crystal & functional & shortest bond from adsorbate P to surface Rh [Å] & P-H bond length within the adsorbate [Å] \\
\hline
PH3 adsorbed on Rh(111) & rev-vdW-DF2 & 2.22 & 1.42 \\